Computed values

r2SCAN run on F₈GeSr₂ [C2/m, monoclinic] finished: average Bader volume of Sr = 16.5 Å³, average Bader volume of Ge = 5.4 Å³, average Bader volume of F = 15.4 Å³
r2SCAN run on MoZn13 [C2/m] finished: average Bader volume of Mo = 16.1 Å³, average Bader volume of Zn = 14.9 Å³
r2SCAN+U+rVV10 run on Br₄SnV [P2/m, monoclinic] finished: average Bader volume of Sn = 23.4 Å³, average Bader volume of V = 12.7 Å³, average Bader volume of Br = 35.3 Å³
r2SCAN run on HfZr2Rh2CuAl3 [Amm2] finished: average Bader volume of Hf = 14.1 Å³, average Bader volume of Zr = 14.1 Å³, average Bader volume of Rh = 25.2 Å³, average Bader volume of Cu = 23.7 Å³, average Bader volume of Al = 11.7 Å³
r2SCAN run on PbYb₂ [P6₃/mmc, hexagonal] finished: average Bader volume of Yb = 20.7 Å³, average Bader volume of Pb = 45.9 Å³
r2SCAN run on Cu₂Sn₃ [P6₃/mmc, hexagonal] finished: average Bader volume of Cu = 15.3 Å³, average Bader volume of Sn = 24.2 Å³
r2SCAN run on TaFeGe [Pnma] finished: average Bader volume of Ta = 14.9 Å³, average Bader volume of Fe = 12.1 Å³, average Bader volume of Ge = 16.6 Å³
r2SCAN+rVV10 run on Cs2TlScBr6 [R-3] finished: average Bader volume of Cs = 41.7 Å³, average Bader volume of Tl = 30.5 Å³, average Bader volume of Sc = 10.3 Å³, average Bader volume of Br = 41.1 Å³
r2SCAN+U run on SrCaMn2O6 [I-42m] finished: average Bader volume of Sr = 14.1 Å³, average Bader volume of Ca = 11.3 Å³, average Bader volume of Mn = 6.5 Å³, average Bader volume of O = 11.3 Å³
r2SCAN+rVV10 run on AsBr₆RbTl₂ [R3̄, rhombohedral] finished: average Bader volume of Rb = 28.9 Å³, average Bader volume of Tl = 36.0 Å³, average Bader volume of As = 15.6 Å³, average Bader volume of Br = 38.6 Å³
r2SCAN run on CaCo₄Y [F4̄3m, cubic] finished: average Bader volume of Ca = 12.1 Å³, average Bader volume of Y = 15.0 Å³, average Bader volume of Co = 16.5 Å³
r2SCAN run on H₄Na₃Pd [Pmn2₁, orthorhombic] finished: average Bader volume of Na = 10.1 Å³, average Bader volume of Pd = 30.2 Å³, average Bader volume of H = 11.0 Å³